Compound, Case, Method, Remark, Result
the gas-phase dissociative ionization e⁻ + WHCl5 → WHCl4⁺ + Cl + 2 e⁻, -, ωB97M-V//ωB97X-D3(BJ), not checked against measurements, minimum energy thermochemically required for the reaction at 0 K 10.37 eV
clean (110) surface of molybdenum, "reaction [C5H7O2]* + MoOF4 → F* + [C5H7O2]MoOF3* at a full inhibitor layer of acetylacetone (enol) (bound by Hacac → C5H7O2* + ½ H2; 3.3 per nm²), 1.54 nm² surface unit cell, gas-phase pressure of 10 Pa", transition-state theory on optB88-vdW//r²SCAN+rVV10, "not checked against measurements; each molecule is taken to wait as the bound ion; from a constrained structure, not a true saddle; the adsorbed precursor is ionized, so this holds only at about one per cell; with estimated vibrations", "log10 of the first-order rate constant for reaction of the adsorbed species, in s⁻¹, at 400 °C 2.8"